First-principles data

1. LuScCS (R3m): HSE06 volume 16.4 Å³ per atom
2. TaCuAg2Te4 (P-42m), at a pressure of 1.5 GPa: LDA volume 26.4 Å³ per atom
3. InNaBa2 (Fm-3m): HSE06 volume 42.5 Å³ per atom
4. SrBeSbH (P3m1): PET-OMat-S (machine-learned potential) volume 19.3 Å³ per atom